First-principles data

With LAK on r2SCAN geometries, we obtain for an O atom (neighbours Ga at 2.12 Å (which has 5 O), In at 2.12 Å (6 O), In at 2.17 Å (5 O), In at 2.18 Å (4 O); 3.75 Å from the defect) at an O vacancy with one H 2.6 Å away (charge 0; as H on metal; the missing O was bonded to 4 In; the metals nearest to the vacant site are In at 2.1 Å, In at 2.2 Å, In at 2.6 Å, In at 2.7 Å and Ga at 3.6 Å) in InGaZnO4 in a low-density amorphous state at 5.53 g/cm³ (remark: not checked against measurements; a learned potential made the glass; this form is never the stable one in HSE06) an isotropic ¹⁷O hyperfine coupling of -37.7 MHz, a principal ¹⁷O hyperfine value (smallest in size) of -27.4 MHz, a principal ¹⁷O hyperfine value (middle in size) of -27.6 MHz and a principal ¹⁷O hyperfine value (largest in size) of -58.1 MHz.